* Zn2SiO5 in Imm2: r²SCAN magnetic moment per atom 0.00 μB per atom
* Ba<sub>12</sub>BiV<sub>7</sub>O<sub>32</sub> in Cm: r²SCAN magnetic moment per atom 0.00 μB per atom